Simulation summary

formula & system & theory & remark & result \\
\hline
hydroxylated m-ZrO$_{2}$(001) (7.5 μ-OH per nm²) & band of the bend of OH bonded to two Zr (the higher in wavenumber of 2 such; 3 modes per cell) at the reacting site after the step O-H* + SiMe3(NMe2) → O-SiMe3* + HNMe2, simulation cell of 1.1 nm² & r2SCAN+rVV10 & such values missed their lab check in r2SCAN+rVV10; the product may have lower forms & minimum harmonic wavenumber among the band's modes 1067 cm^-1; ω$_{harm}$ (highest mode of the band) 1113 cm^-1 \\
a-Ta$_{2}$O$_{5}$ (4.7 OH/nm²) & O atom (in C6H15O3Ti; bonded to H and Ti; accepting an H bond from O, donating an H bond to O) of the adsorbed product of the step O-Ti(OiPr)3* + H2O → O-Ti(OH)(OiPr)2* + iPrOH (earlier: Ti(OiPr)4 binds at O-H and loses OiPr as iPrOH), coverage 0.79 × 10¹⁴ cm⁻² & HSE06 ΔSCF on r2SCAN+rVV10 geometries & its lab check passed, but had no case like this; one small patch, and a learned potential made the glass; the surface is metastable, as it has a lower form; the product may have lower forms & E$_{B}$(O 1s) (adsorbate-free surface E$_{vac}$ = 0, calibrated to one experimental line) 535.39 eV; oxygen 1s core-electron binding energy shift (ΔCEBE) from the same level in the substrate 0.08 eV \\